Calculated properties

Compound & Space group & Theory & Computed energy gap at the GLLB-SC level [eV] \\
\hline
KNaTeO3 & P-3 & GLLB-SC & 5.82 \\